DFT results

According to LDA+U, TiNbO4 [C2/m] (remark: doubtful: the average over energy may be far from the value at the Fermi level itself, and can even change the other way) has a density of electronic states g(E) within roughly 0.4 eV on either side of the Fermi level of 0.453 states/eV per atom. At the N12 level, Ag1 Al6 Co6 Ru2 [Fmmm, no. 69] shows a density of electronic states g(E) within roughly 0.4 eV on either side of the Fermi level of 0.794 states/eV per atom, a spin polarisation in the vicinity of the Fermi level of -56.03 % and a highest spin magnetic moment among all atomic sites of 1.236 μB. At the r2SCAN meta-GGA level, BaIrRhO6 [P312] shows a density of electronic states g(E) within roughly 0.4 eV on either side of the Fermi level of 0.553 states/eV per atom. According to HSE06 hybrid DFT, Cu2ZnGeS4 [Ama2] (-0.75% biaxial strain in the (100) plane) has a density of electronic states g(E) within roughly 0.4 eV on either side of the Fermi level of 0.158 states/eV per atom. At the r2SCAN meta-GGA level, LuPdAl [Pnma] (+1.5% uniaxial strain along [001]) shows a density of electronic states g(E) within roughly 0.4 eV on either side of the Fermi level of 0.430 states/eV per atom, an elastic strain energy of 1.033 meV atom⁻¹ and a stress along the uniaxial loading direction (positive for tension) of 1.156 GPa. According to DFT (PBEsol), Ge1 Ir4 Si3 Zr4 [Pm, no. 6] (-4.5% uniaxial strain along [100], other dimensions held) has a density of electronic states g(E) within roughly 0.4 eV on either side of the Fermi level of 0.531 states/eV per atom, an elastic strain energy of 36.88 meV atom⁻¹ and a stress along the uniaxial loading direction (positive for tension) of -17.21 GPa. According to DFT (PBEsol), P1 Rh6 Sn3 Sr1 [P-6m2, no. 187] has a density of electronic states g(E) within roughly 0.4 eV on either side of the Fermi level of 0.444 states/eV per atom. In the lab, unstrained URh2Si2 (ThCr2Si2 type, I4/mmm) shows an ordered moment of 1.95 μB (for U). At the HSE06 hybrid DFT level, URh2Si2 [I4/mmm] (+3.6% biaxial strain in the (110) plane, other dimensions held) shows a density of electronic states g(E) within roughly 0.4 eV on either side of the Fermi level of 0.307 states/eV per atom and a highest spin magnetic moment among all atomic sites of 2.287 μB. According to DFT (PBEsol), Cr2 N5 Nb2 V1 [P1, no. 1] (Cm order) has a density of electronic states g(E) within roughly 0.4 eV on either side of the Fermi level of 0.610 states/eV per atom, a spin polarisation in the vicinity of the Fermi level of 23.09 %, a highest spin magnetic moment among all atomic sites of 2.077 μB and an energy relative to the C2/m ordering of 13.07 meV atom⁻¹. At the TASK level, C6H8Bi8S8 [C2/m, no. 12] (at 3 GPa) (remark: doubtful: the cells may differ in a second way, such as a distortion that only some of them made, so their differences needn't come from the stated change) shows a density of electronic states g(E) within roughly 0.4 eV on either side of the Fermi level of 0.221 states/eV per atom. At the r2SCAN meta-GGA level, Ge2 Hg1 Ni8 Zn5 [Cmmm, no. 65] (+2.4% biaxial strain in the (001) plane) shows a density of electronic states g(E) within roughly 0.4 eV on either side of the Fermi level of 0.466 states/eV per atom, an elastic strain energy of 4.254 meV atom⁻¹ and a ⟨σ∥⟩ (tension positive) of 3.258 GPa. According to r2SCAN meta-GGA, Fe4 Pt1 Zr5 [P4/mmm, no. 123] (spins alternating (100) planes) has a density of electronic states g(E) within roughly 0.4 eV on either side of the Fermi level of 0.653 states/eV per atom and a highest spin magnetic moment among all atomic sites of 1.393 μB. At the MVS level, Al3 Nb2 Ni1 [P63/mmc, no. 194] (+1.2% biaxial strain in the (10-10) plane) shows a density of electronic states g(E) within roughly 0.4 eV on either side of the Fermi level of 0.489 states/eV per atom. At the DFT (PBEsol) level, Bi8O8Te3S [P4/mmm] shows a density of electronic states g(E) within roughly 0.4 eV on either side of the Fermi level of 0.043 states/eV per atom. At the r2SCAN meta-GGA level, Rh6 Ta7 [R-3m, no. 166] shows a density of electronic states g(E) within roughly 0.4 eV on either side of the Fermi level of 0.811 states/eV per atom. At the optB88-vdW level, O4 V1 W1 [I41md, no. 109] shows a density of electronic states g(E) within roughly 0.4 eV on either side of the Fermi level of 0.403 states/eV per atom. According to MGGAC, Au1 Pd1 S4 V2 [P-31m, no. 162] has a density of electronic states g(E) within roughly 0.4 eV on either side of the Fermi level of 0.464 states/eV per atom. According to r2SCAN meta-GGA, Au4 Lu1 O8 Y1 [I-4, no. 82] (on the lattice of YLuCu4O8) has a density of electronic states g(E) within roughly 0.4 eV on either side of the Fermi level of 0.501 states/eV per atom. According to r2SCAN+D3(BJ), C10H6As4O4 [Fmmm, no. 69] (-2.4% biaxial strain in the (001) plane) has a density of electronic states g(E) within roughly 0.4 eV on either side of the Fermi level of 0.059 states/eV per atom. At the OFR2 level, C1 Mo1 N1 Ta1 [P3m1, no. 156] shows a density of electronic states g(E) within roughly 0.4 eV on either side of the Fermi level of 0.398 states/eV per atom. At the rev-vdW-DF2 level, Se8 Ta1 W3 [P-6m2, no. 187] (+0.8% biaxial strain in the (0001) plane) shows a density of electronic states g(E) within roughly 0.4 eV on either side of the Fermi level of 0.220 states/eV per atom, an elastic strain energy of 1.739 meV atom⁻¹ and a ⟨σ∥⟩ (tension positive) of 1.727 GPa. According to vdW-DF-cx, Ge5 S7 [C2/m, no. 12] (remark: doubtful) has a density of electronic states g(E) within roughly 0.4 eV on either side of the Fermi level of 0.193 states/eV per atom. At the MS-PBEl level, Re2 Se5 Sn2 Te3 [P3m1, no. 156] (at 4 GPa) (remark: doubtful: the average over energy may be far from the value at the Fermi level itself, and can even change the other way) shows a density of electronic states g(E) within roughly 0.4 eV on either side of the Fermi level of 0.554 states/eV per atom. At the r2SCAN meta-GGA level, As1 In3 Sb2 [P-3m1, no. 164] (P-3m1 order with 33% unlike pairs) shows a density of electronic states g(E) within roughly 0.4 eV on either side of the Fermi level of 0.507 states/eV per atom.